Compound & Space group & System & Functional & Remark & Result \\
\hline
ordered Ge$_{0.25}$Sn$_{0.75}$O & - & 2D sheet & BLYP+SOC & doubtful & ionization energy 5.01 eV \\
trigonal InAl$_2$As$_3$ & P3m1 & - & LDA & - & effective mass of electrons 0.06 m0 \\
tetragonal ordered InP$_{0.8}$Sb$_{0.2}$ & I$\bar{4}$m2 & -2% uniaxial strain along [100] & PBEsol & - & average volume per atom 26.9 A^3/atom \\
tetragonal Mn$_3$PtNi$_8$ & P4/mmm & - & PET-OMat-S (machine-learned potential) & without LO-TO splitting & highest-frequency Γ mode without LO–TO splitting 280 cm⁻¹ \\